1. monoclinic HfO2(001) slab supported on non-crystalline SiO2, O atom (bonded to 2 Si at 1.61 to 1.62 Å with an angle of 129°; 4.8 Å from the defect's centre; 6.1 Å into the amorphous SiO2 from the other interface) at interstitial H (charge -1; 5.2 Å into the amorphous SiO2 from the interface) in a stack: HSE06 ΔSCF (remark: atoms' shifts narrowly missed their lab check; one small model of the interface) defect-induced shift in the O 1s binding energy of the same atom -0.54 eV
2. amorphous Ga-Zn oxide (Ga:Zn = 1:2), O atom (bonded to 1 Ga and 3 Zn; 3.42 Å from the defect) at interstitial H (charge +1; as a hydroxyl; nearest metals Zn at 2.3 Å, Zn at 2.5 Å, Ga at 2.6 Å, Zn at 2.8 Å and Zn at 2.9 Å): LAK on r2SCAN geometries (remark: such values missed their lab check; a learned potential made the glass) NQCC C_Q for ¹⁷O -2.74 MHz